First-principles data

a (100)-oriented CuMnTeO6 surface (P4_2nm, tetragonal) was studied in r2SCAN meta-GGA, where its specific surface energy equals 1.10 J/m^2.
Gd3GaO6 (Cmc2_1, orthorhombic) was studied in r2SCAN meta-GGA, where its B_0 equals 145 GPa.